hybrid DFT (HSE06) gives the (110) facet of NiIr$_4$W$_5$ in No. 123 (3.9 Å slab) a workfunction of 4.55 eV.
rev-vdW-DF2 predicts that GaGeS in No. 12 has a volume per atom of 22.7 A^3/atom.
r2SCAN+rVV10 gives La2PtPd2 in Immm a volume per atom of 22.6 A^3/atom.
vdW-DF3-opt2 gives a Bi-on-Al substitution (site 1 of 2) in D022 niobium trialuminide in No. 139 (site fraction 1/27) a density of states within about 0.4 eV of the Fermi energy of 0.260 states/eV per atom.
DFT-PBEsol predicts that NbTiO$_4$ in No. 51 (remark: doubtful) has an enthalpy of formation of -2.75 eV atom⁻¹.
DFT (r2SCAN) predicts that a neutral Ir vacancy (site 2 of 2) in Ir2Ni in Pnma (24-atom cell, Ir-rich) has an E$_f$ of 1.48 eV.
WC predicts that ordered Ta$_{0.125}$Nb$_{0.875}$ in No. 139 has a density of states within about 0.2 eV of the Fermi energy of 1.539 states/eV per atom.
DFT (r2SCAN) gives the (100) facet of Ni$_2$Co$_3$Fe$_2$ in No. 12 (3.8 Å slab) a workfunction of 4.19 eV.
PET-MAD-S 1.6 (machine-learned potential) predicts that Sn$_8$Au$_2$PdAg$_3$ in No. 6 has a G$_H$ of 18.23 GPa, a Young's modulus (Voigt–Reuss–Hill average) of 50.16 GPa, a highest Γ-point phonon frequency of the simulation cell of 171.4 cm⁻¹, an enthalpy of mixing ΔH$_{mix}$ from the R-3m end members Pd$_2$AuSn$_4$ and Ag$_2$AuSn$_4$ of 5.923 meV/atom, a ν (Hill average) of 0.376 and an aggregate compressional wave velocity V$_P$ of 3.195 km s⁻¹.
DFT-PBEsol predicts that RbKMn2F6 in I-42m (remark: not the ground state) has a magnetic moment of 1.00 μB/atom.
DFT-PBEsol predicts that lead chromate in No. 88 has an electron effective mass of 1.02 m₀.
DFT-PBEsol gives the (100) facet of PtBaSi$_3$ in No. 107 (11.0 Å slab) a workfunction of 3.65 eV.
DD-PBE0 predicts that a Mn-on-Zr substitution (8-fold site) in Zr$_3$GeO$_8$ in No. 121 (site fraction 1/6) (remark: doubtful) has a theoretical widest DOS gap near the Fermi level E$_F$ of 1.850 eV.
DD-r2SCANH gives Ta$_2$ZnSO$_5$ in No. 1 (middle impurity pair) a theoretical widest DOS gap near the Fermi level E$_F$ of 4.150 eV and a theoretical ε(lowest unoccupied) − ε(highest occupied) of 4.150 eV.
DFT-PBEsol predicts that In$_{11}$CdSc$_2$Y$_2$ in No. 8 (closely spaced dopants) (remark: doubtful: the reference from which the result counts may be unsound) has a pair binding energy (negative = bound) of -0.093 eV.
hybrid DFT (HSE06) predicts that the (100) facet of In$_2$ZnLaMg in No. 119 (6.7 Å slab) (remark: doubtful: it includes the strain energy of another functional's geometry) has a specific surface energy of 1.01 J m⁻².
LAK gives AuAgK$_4$Br$_{10}$ in No. 99 (remark: doubtful) an electron effective mass of 0.24 m₀.
DFT (r2SCAN) gives a K-on-Ba substitution in Zn$_2$Pt$_2$Ba in No. 139 (site fraction 1/5) a density of states within about 0.4 eV of the Fermi energy of 0.328 states/eV per atom.
DFT (r2SCAN) gives a neutral I vacancy in K$_2$TeBr$_4$I$_2$ in No. 12 (supercell size: 36 atoms) a total spin magnetic moment of the cell of 1 μ_B and a max. atomic spin moment m$_s$ of 0.345 μ_B.
rMS-RPBEl predicts that a Br-on-B substitution in AlB2-type molybdenum diboride (site fraction 1/16) has a density of states within about 0.4 eV of the Fermi energy of 0.402 states/eV per atom.
DFT (r2SCAN) predicts that HgSn$_4$Se$_5$ in No. 12 has a unit-cell parameter a of 13.95 Å, a b-axis length of 4.209 Å, a unit-cell edge length c of 10.26 Å, a crystal density of 6.672 g/cm3, an average distance from each atom to its closest neighbor of 2.908 Å and an interaxial angle β in the conventional cell of 117.7 degrees.
hybrid DFT (HSE06) gives Rb3KCu2P2 in Pm a theoretical widest DOS gap near the Fermi level E$_F$ of 1.887 eV and a theoretical ε(lowest unoccupied) − ε(highest occupied) of 1.887 eV.
r2SCAN+SOC gives a Ta-on-Nb substitution (next to 13 Nb and 1 Pd) in PdNb$_2$ in No. 129 (site fraction 1/16) (remark: doubtful: it includes the strain energy of another functional's geometry) a substitution energy of -0.01 eV.
hybrid DFT (HSE06) gives the (11-20) facet of Ga$_2$NiBa in No. 166 (10.4 Å slab) (remark: doubtful: it includes the strain energy of another functional's geometry) a specific surface energy of 0.80 J m⁻².